First-principles data

V_Si near the polar-face nitrided SiO<sub>2</sub>–4H-SiC interface, 1.3 Å into the 4H-SiC from interface 2, the C face, (000-1), of 4H-SiC against nitrided SiO2, at a site bonded to 2 C + 2 N / HSE (remark: one site in one model; one charge is only metastable; this method missed its lab check) / vertical level above valence band of 4H-SiC (charge -4 to -3): 3.55 eV / relaxation energy after the vertical transition (charge -4 to -3): 0.67 eV / mass-weighted displacement ΔQ between the charge states (-3/-4): 1.5 amu^½ Å